DFT results

Formula & Symmetry & Case & Method & Remark & Mean atomic volume [Å³ per atom] \\
\hline
AlAs₄BGa₆N₄ & P1 & +3% biaxial strain in the (001) plane & vdW-DF2 & doubtful: this method may have relaxed the cell to another structure than the given one & 18.1 \\